Crystal & Space group & Theory & Result \\
\hline
NaMoO$_8$P$_2$ & P2$_1$2$_1$2$_1$ & r2SCAN+U & V$_{zz}$(Na) 0.81 ×10²¹ V/m²; asymmetry parameter η of the Na EFG tensor 0.82; magnitude of the Na quadrupole coupling constant 2.03 MHz; highest pure quadrupole resonance frequency of sodium 1.12 MHz; V$_{zz}$(Mo) -0.78 ×10²¹ V/m²; asymmetry parameter η of the Mo EFG tensor 0.88 \\
NiZrP & P-6m2 & r2SCAN & shortest Ni–P bond length 2.16 Å; shortest Zr–Ni bond length 2.83 Å \\
YGdO$_3$ & Pnma & r2SCAN & AFM ordering temperature (T$_N$) 3.8 K; T$_{MFA}$ 5.1 K; Weiss temperature θ$_W$ -4.4 K; energy span of the magnon dispersion 0.39 meV; maximum spin-wave velocity 0.15 km s⁻¹ \\
BiRh$_3$ & Pm-3m & r2SCAN & imaginary part of the dielectric constant due to interband transitions at 0.5 eV 18; imaginary part of the dielectric constant due to interband transitions at 0.75 eV 24; imaginary part of the dielectric constant due to interband transitions at 1 eV 36; imaginary part of the dielectric constant due to interband transitions at 1.25 eV 49; imaginary part of the dielectric constant due to interband transitions at 1.5 eV 37; imaginary part of the dielectric constant due to interband transitions at 2 eV 59 \\